Computed values

## Lu6WO12 (lutetium tungsten oxide) (space group R-3)
G₀W₀@r2SCAN (with r2SCAN's spin-orbit coupling added) results
lowest direct bandgap relative to the fundamental bandgap (one-shot GW with spin-orbit interaction): 0.09 eV